At the PBEsol level, Al7RhNi6Ag2 in I-42m (remark: doubtful: the cell and its end members may not have kept one structure) shows an enthalpy of mixing ΔH_mix from the P-4m2 end members Al4Ni3Ag and Rh4Ni3Ag of -142.2 meV atom⁻¹.